Compound, Symmetry, Functional, Result
tetragonal Fe1 Mn1, #123, r2SCAN + SOC, Mn orbital moment for magnetization along the c axis 0.005 Bohr magnetons; Fe orbital moment for magnetization along the c axis 0.046 Bohr magnetons; orbital moment μL of Mn for spins parallel to the a axis 0.009 Bohr magnetons; orbital moment μL of Fe for spins parallel to the a axis 0.047 Bohr magnetons
tetragonal Co8 Mn1, #139, r2SCAN + SOC, Mn orbital moment for magnetization along the c axis 0.016 Bohr magnetons; orbital moment μL of Mn for spins parallel to the a axis 0.020 Bohr magnetons
tetragonal Cu1 Fe1 Mn2 N1, #123, r2SCAN + SOC, orbital moment μL of N for spins parallel to the a axis -0.003 Bohr magnetons
rhombohedral As2 Cr1 Sc1, #166, r2SCAN + SOC, Cr orbital moment for magnetization along the c axis 0.001 Bohr magnetons; As orbital moment for magnetization along the c axis 0.002 Bohr magnetons; orbital moment μL of Sc for spins parallel to the a axis -0.005 Bohr magnetons; orbital moment μL of Cr for spins parallel to the a axis -0.004 Bohr magnetons; orbital moment μL of As for spins parallel to the a axis 0.002 Bohr magnetons
VPdAu, I4mm, r2SCAN + SOC, orbital moment μL of V with magnetisation parallel to [1 −1 0] 0.030 Bohr magnetons; orbital moment μL of V with magnetisation parallel to [110] 0.031 Bohr magnetons
tetragonal Fe2 Ir3 Zn1, #123, r2SCAN + SOC, Fe orbital moment for magnetization along the c axis 0.106 Bohr magnetons; orbital moment μL of Fe for spins parallel to the a axis 0.098 Bohr magnetons
HfMnB4, Cmmm, r2SCAN + SOC, μ_orb of Mn (spins ∥ [−0.44 1 0]) 0.023 Bohr magnetons
orthorhombic As2 Mn1 Mo1, #31, r2SCAN + SOC, orbital moment μL of Mn for spins parallel to the a axis 0.035 Bohr magnetons; Mn orbital moment for magnetization along the c axis 0.033 Bohr magnetons
monoclinic Cd1 Cl6 Rb1 V1, #5, r2SCAN + SOC, μ_orb of V (spins ∥ [−0.21 0 1]) -0.035 Bohr magnetons
triclinic Ca1 Cr1 O7 P2, #2, r2SCAN + SOC, μ_orb of Cr (spins ∥ [−0.23 1 0.15]) -0.011 Bohr magnetons
Rb3KMn2Cl8, P-3m1, r2SCAN + SOC, Mn orbital moment for magnetization along the c axis 0.004 Bohr magnetons; orbital moment μL of Mn for spins parallel to the a axis 0.005 Bohr magnetons
tetragonal Cr1 Mg1 Ru2, #123, r2SCAN + SOC, Ru orbital moment for magnetization along the c axis 0.034 Bohr magnetons; orbital moment μL of Cr for spins parallel to the a axis 0.005 Bohr magnetons; orbital moment μL of Ru for spins parallel to the a axis 0.023 Bohr magnetons